DFT results

mTASK gives Sr4As2N in I4/mmm (remark: doubtful: the average over energy may be far from the value at the Fermi level itself, and can even change the other way) a DOS within ~0.2 eV of EF of 0.634 states/eV per atom.

GFN1-xTB (tight binding) predicts that 3R-WS2 in R3m (+1.5% shear strain between [1-100] and [11-20]) has a ΔE vs. the undeformed cell of 1.000 meV per atom and a shear component of the stress tensor of 1.259 GPa.

TASK gives MgCdO2 in I-42d a directionally averaged hole effective mass (harmonic mean) of 1.427 m_e.

DFT (PBEsol) gives Pd4Se in P-42_1c (under biaxial strain of -3% in the (001) plane) (remark: without LO-TO splitting) an ω_max(Γ) of 243 cm⁻¹.

HISS gives HfGe2 in Cmcm (+1.5% biaxial strain in the (001) plane, other dimensions held) a DOS within ~0.2 eV of EF of 0.242 states/eV per atom, a ΔE vs. the undeformed cell of 6.792 meV per atom and an average of the two in-plane principal stresses (tension taken as positive) of 4.045 GPa.

DFT (PBEsol) predicts that Be2Si2PSb3 in C2 has a lowest q = 0 optical phonon frequency ν_opt (minus sign if imaginary) of 86.06 cm⁻¹.

HISS predicts that chalcopyrite AgTlSe2 has a calculated band-gap energy of 0.3 eV. Experiment gives AgTlSe2 (phase not stated) a band gap of 0.7 eV.

hybrid DFT (HSE06) gives BaSr2CaSe4 in P2/m (-3% uniaxial deformation along [100], cell otherwise fixed) a mean nearest-neighbour (NN) spacing of 3.055 Å, a minimum first-shell coordination distance d_min of Sr of 3.026 Å and a maximum first-shell Sr–neighbour separation r_max of 3.182 Å.

DFT (PBEsol) gives Pt2AgGa2 in P-3m1 (lattice fixed to that of Pt2ZnGa2) (remark: without LO-TO splitting) an ω_max(Γ) of 225 cm⁻¹.

r2SCAN50 gives Sc2NiPtSb2 in P-4m2 a calculated band-gap energy of 1.7 eV.

hybrid DFT (HSE06) gives In3GaS4Te2 in Cm a calculated smallest valence-to-conduction band gap at the same k-point of 0.499 eV.

rVV10 predicts that GeBi2Te4 in R-3m (-3.6% uniaxial deformation along [1-100], cell otherwise fixed) has a ΔE vs. the undeformed cell of 10.71 meV per atom and a longitudinal stress in uniaxial tension (+) or compression (−) of -2.918 GPa.

DFT (LDA) gives CsCl-type CoSi in Pm-3m (under biaxial strain of -2.25% in the (001) plane) a calculated band-gap energy of 0.0 eV.

r2SCAN+rVV10 gives BaFeSO in P2_1/m a net spin moment of 0.0 μB/atom.

N12 predicts that Tl4SbAsBi2 in I-4 has a ΔHf of 0.2 eV per atom.

DFT (r2SCAN) predicts that CaInCrF6 in P312 (lattice fixed to that of CaInVF6) (remark: without LO-TO splitting) has an ω_max(Γ) of 504 cm⁻¹.

DFT (PBEsol) gives CsRbAuCl in F-43m a directionally averaged hole effective mass (harmonic mean) of 1.579 m_e, a shear modulus (VRH average) of 8.32 GPa, a modulus of elasticity (Hill average) of 21.33 GPa, an elastic modulus C11 of 32.19 GPa and an elastic modulus C12 of 8.39 GPa.

DFT (r2SCAN) predicts that Ti3VNiZn in Imm2 has a mean nearest-neighbour (NN) distance of vanadium for a coordination number of 12 of 2.777 Å.

r2SCAN+rVV10 gives SrCaIr2Fe2Ge4 in C222 a DOS within ~0.2 eV of EF of 0.550 states/eV per atom, a spin polarization P close to the Fermi level of -8.36 % and a highest spin moment of any atom of 2.787 μ_B.

DFT (PBEsol) predicts that PdTe2 in P-3m1 has a length of lattice vector a of 4.036 Å, a unit cell dimension c of 5.085 Å, a density of 8.372 g/cm³, a mean nearest-neighbour (NN) spacing of 2.697 Å and a mean nearest-neighbour (NN) distance of palladium for a coordination number of 6 of 2.697 Å. When PdTe2 (P-3m1) is measured, a = 4.03, c = 5.12 Å (CdI2 type (C6)) and the density is 8.3 g/cm³ (Cd(OH)2 (C6) type, single crystal, X-ray density).

r2SCAN+SOC gives NbSiSb in P4/nmm a ΔHf of -0.5 eV per atom.

r2SCAN+rVV10 predicts that PtPbS2Se in C2/m (remark: without LO-TO splitting) has an ω_max(Γ) of 358 cm⁻¹.

hybrid DFT (HSE06) predicts that sphalerite-type CdSe (uniaxial strain ∥ [110]: -1.5%) has a calculated band-gap energy of 1.4 eV. As measured, unstrained CdSe (zincblende, F-43m) has a band gap of 1.7 eV (300 K).

DFT (LDA) gives Bi4As2S3 in P-3m1 a B0 of 51 GPa.